First-principles data

Zn2AuAgY4 (space group Pmm2) by MACE-MPA-0 (machine-learned potential) -> Voigt–Reuss–Hill shear modulus 32.14 GPa, polycrystalline Young's modulus (Hill) 82.61 GPa, ν_H 0.285, longitudinal sound velocity v_l (polycrystalline) 3.909 km/s, transverse acoustic velocity v_T in polycrystalline form 2.142 km/s, Debye temperature derived from elastic moduli 248.4 K